{"formula": "CrFeNi2P2", "sg": "P-62m, no. 189", "xc": "PET-OMat-S (machine-learned potential)", "B0 [GPa]": 179}
{"formula": "CoNi2Si6", "sg": "P-3m1, no. 164", "case": "+1% biaxial strain in the (0001) plane", "xc": "PBE", "electronic DOS in a window of about ±0.2 eV centered on the Fermi energy [states/eV per atom]": 0.208, "E_strained − E_unstrained [meV/atom]": 2.751, "average in-plane stress (tensile positive) [GPa]": 3.305}
{"formula": "ScSe", "sg": "P63mc", "xc": "LDA", "remark": "doubtful: it includes the strain energy of another functional's geometry", "E − E(P-3m1) [meV/atom]": 346.0}
{"formula": "HfMoSe4", "case": "2D sheet, on the lattice of VMoSe4", "xc": "r2SCAN", "work function Φ [eV]": 5.7}
{"formula": "AgAl3", "sg": "C2/m, no. 12", "case": "started as P-1", "xc": "r2SCAN", "electronic DOS in a window of about ±0.2 eV centered on the Fermi energy [states/eV per atom]": 0.340}
{"formula": "Ta2NbW2C5", "sg": "C2/m, no. 12", "case": "-1.5% uniaxial strain along [001]", "xc": "PBEsol", "atomic volume [Å³ per atom]": 11}
{"formula": "CaBe2N2", "sg": "P-3m1, no. 164", "xc": "PET-MAD-S 1.6 (machine-learned potential)", "C44 [GPa]": 157.1, "ν_VRH": 0.152, "polycrystalline longitudinal sound velocity [km/s]": 10.55, "polycrystalline transverse sound velocity [km/s]": 6.763, "Debye temperature (elastic) [K]": 1059}
{"formula": "Sn2SO", "case": "2D sheet, -2% biaxial strain in its plane", "xc": "PBEsol", "E_strained − E_unstrained [meV/atom]": 4.804, "average in-plane stress (tensile positive) [N/m]": -0.912}
{"formula": "NdFeC2", "sg": "P41, no. 76", "xc": "PBE", "ΔEf [eV/atom]": -0.2}
{"formula": "CoNiGeSi", "sg": "Pmm2", "xc": "PBEsol", "electronic DOS in a window of about ±0.2 eV centered on the Fermi energy [states/eV per atom]": 0.514, "average electron speed at the Fermi level [10⁵ m/s]": 3.185}
{"formula": "NaAgClBr", "sg": "R3m, no. 160", "case": "+1.5% biaxial strain in the (0001) plane", "xc": "PBEsol", "atomic volume [Å³ per atom]": 23}
{"formula": "Ni3CuAl4", "sg": "R-3m", "case": "+1% biaxial strain in the (0001) plane", "xc": "PBEsol", "a [Å]": 4.117, "cell parameter along the c axis [Å]": 19.89, "mass density [g cm⁻³]": 5.928, "average nearest-neighbor distance ⟨dNN⟩ [Å]": 2.464, "smallest first-neighbour distance of copper [Å]": 2.525, "largest Cu–ligand distance in the first coordination shell [Å]": 2.530}
{"formula": "B2 PdIn", "case": "-0.5% uniaxial strain along [001]", "xc": "PET-MAD-S 1.6 (machine-learned potential)", "remark": "without LO-TO splitting", "ω_max(Γ) [cm⁻¹]": 133}
{"formula": "ordered W0.5Mo0.5N", "sg": "Pmm2, no. 25", "case": "+2% biaxial strain in the (010) plane", "xc": "PBE", "a [Å]": 2.929, "cell parameter along the b axis [Å]": 2.844, "cell parameter along the c axis [Å]": 5.080, "mass density [g cm⁻³]": 12.08, "average nearest-neighbor distance ⟨dNN⟩ [Å]": 2.190, "smallest first-neighbour distance of molybdenum [Å]": 2.207}
{"formula": "Ga2AlInO6", "sg": "R3", "xc": "r2SCAN", "remark": "doubtful", "directional harmonic mean hole mass ⟨1/mh*⟩⁻¹ [mₑ]": 1.544}
{"formula": "maricite sodium manganese(II) phosphate", "sg": "Pnma, no. 62", "case": "-0.5% biaxial strain in the (100) plane", "xc": "r2SCAN", "remark": "not the ground state", "largest P–ligand distance in the first coordination shell [Å]": 1.556, "lattice strain Δd/d0 of the (100) planes [%]": 0.534}